Computed values

When the aqueous half-reaction [Ru(C4H4O6)(H2O)4]⁺ + e⁻ ⇌ [Ru(C4H4O6)(H2O)3] + H2O (ligand, in any protonation state: L-tartrate) is calculated with r²SCAN-D4/SMD//B3LYP-D4 with 12 explicit outer waters (remark: the method's mean absolute error on like measurements is 0.30 V; a structure keeps a stray imaginary mode), the standard reduction potential vs SHE is -0.53 V. When the aqueous half-reaction [Ge(OH)4] + 2 H⁺ + 2 e⁻ ⇌ [Ge(OH)2(H2O)] + H2O is calculated with PBE0-D3(BJ)/SMD//B3LYP-D4 with no outer waters (remark: the same calculation in ωB97M-V/SMD missed its lab check; the method's mean absolute error on like measurements is 0.38 V), the standard reduction potential vs SHE is -0.30 V.